compound; case; functional; remark; energy of the initial state relative to the neutral dangling bond alone and H2O in the gas [eV]; energy of the transition state relative to the neutral dangling bond alone and H2O in the gas [eV]; energy of the final state relative to the neutral dangling bond alone and H2O in the gas [eV]
Si_db (back-bonded to two Si and one O) in the vicinity of the interface of HfO₂/SiO₂ on a Si(001) substrate (model no. 2); 0.5 Å into the Si from interface 1, the upper (001) face of Si against SiO2, total charge 0, reaction: Si• + H2O → Si-OH + H; HSE06; "one path at one site in one model; the released atom ends up bonded, not free; not checked against measurements"; -0.15; 0.28; -1.78